crystal & space group & method & ω$_{ln}$ [meV] & defect-free London length λ$_{L}$ [nm] & intrinsic coherence length ξ$_{0}$ [nm] & superconducting gap variation over the Fermi surface [%] & twice the first moment of the Eliashberg function α²F(ω) [meV²] & thermodynamic critical magnetic field at 0 K [mT] \\
\hline
cubic LiScIrGe & F$\bar{4}$3m, no. 216 & DFT-PBEsol & 14.6 & 56 & 147 & 22 & 231 & 31 \\